First-principles data

α-SiO2(0001) (quartz) with 9.7 geminal Si–OH groups per nm², surface O atom (bonded to Si; accepting an H bond from N, accepting an H bond from O; level with the adsorbate-free surface's top heavy atom) beside reacted HNEtMe (turned into C3H10N (with H from the slab, with no bond to the surface)), adsorbate coverage of 0.70 per nm² | r2SCAN+rVV10 (remark: other products may be lower) | bond length O-Si: 1.59 Å | hydrogen-bond length from H to its acceptor (accepted from O): 1.48 Å | hydrogen-bond length from H to its acceptor (accepted from N): 1.36 Å